Simulation summary

r²SCAN ΔSCF on r²SCAN+rVV10 geometries gives a surface Ru atom (bonded to 6 Al and 4 Ru, and to Si of the adsorbate; 0.1 Å above the adsorbate-free surface's top heavy atom) beside intact adsorbed SiH3 on bare RuAl(110) (coverage 1.00 per nm²) (remark: its lab check passed, but had no case like this; partly dissociated, with a bond stretched by over 18%; at best metastable, as a reacted form is lower) a Ru 3d5/2 binding energy shift relative to the substrate peak of 0.15 eV, an initial-state contribution to the substrate-referenced ruthenium 3d5/2 binding-energy shift of 0.23 eV and a core-hole screening contribution to the Ru 3d5/2 BE shift relative to the substrate signal of -0.08 eV.